MgCd2ZnSe4 (Pmmm), at 3 GPa
functional: r2SCAN meta-GGA
cell volume per atom: 20.7 Å³/atom

Sb2STe2, sheet, +0.75% biaxial strain in its plane
functional: LAK
remark: doubtful
EA: 5.16 eV

diamond-cubic Ge (Fd-3m)
functional: vdW-DF-cx
electronic density of states near the Fermi level (within about 0.2 eV): 0.023 states/eV per atom

Cr3MnS4 (P2/m)
functional: DFT (PBEsol)
remark: not the ground state
density ρ: 5.241 g/cc
average nearest-neighbor distance: 2.372 Å
b: 3.350 Å
unit-cell parameter c: 5.804 Å
lattice angle β of the conventional cell: 90.18 degrees
S-site bond length averaged over the 6 nearest neighbours: 2.377 Å

LaScTiBiO6 (Pm)
functional: DFT (PBEsol)
remark: doubtful
electronic density of states near the Fermi level (within about 0.2 eV): 0.042 states/eV per atom

magnesium zinc oxide MgZn4O5 (P3m1), (0001) plane strained biaxially by -1%
functional: DFT (PBEsol)
elastic strain energy: 1.757 meV per atom
avg. in-plane stress (+ = tension): -2.171 GPa

anatase TiO2 (I41/amd)
functional: MACE-MPA-0 (machine-learned potential)
Debye characteristic temperature from elastic data: 567.3 K
experimental value: TiO2 (phase not stated): Debye temperature = 781 K (298 K, from elastic constants, sound velocities)

Ge2SiC (P3m1), (0001) plane strained biaxially by +3%
functional: DFT (PBE)
cell volume per atom: 17.8 Å³/atom

lithium oxide Li2O (Fm-3m)
functional: DFT (PBE)
lowest optical phonon frequency at Γ (imaginary shown as negative): 427.4 cm-1

In3Al3N4As2 (P3m1)
functional: LAK
remark: doubtful: it includes the strain energy of another functional's geometry
formation energy from the elements: -0.39 eV/atom

cadmium zinc sulfide Cd3Zn5S8 (P3m1)
functional: r2SCAN+D4
remark: doubtful: it includes the strain energy of another functional's geometry
formation energy from the elements: -0.92 eV/atom

lithium cobalt oxide LiCo3O6 (C2/m)
functional: r2SCAN meta-GGA
net magnetization: 0.20 Bohr magnetons per atom

NbMnPb (P-62m), on the lattice of NbMnGe
functional: DFT (PBEsol)
net magnetization: 0.23 Bohr magnetons per atom

yttrium chromium silicide YCr4Si2 (P42/mnm)
functional: DFT (PBE)
largest local magnetic moment (spin contribution): 0.000 Bohr magnetons

Nb4SeTe7 (Pm)
functional: PBE+D3(BJ)
calculated Eg: 0.00 eV

cesium sodium lead iodide Cs2NaPb3I9 (P-3m1)
functional: HSE06 hybrid DFT
calculated Eg: 2.01 eV